SnSiGe₂ (Pm, no. 6), +0.75% biaxial strain in the (100) plane by PBE → atomic volume 26.0 Å³/atom
MgZn₃O₄ (P3m1, no. 156), +1.5% biaxial strain in the (0001) plane by PET-MAD-S 1.6 (machine-learned potential) → strain energy 3.485 meV/atom, average in-plane stress (tensile positive) 3.091 GPa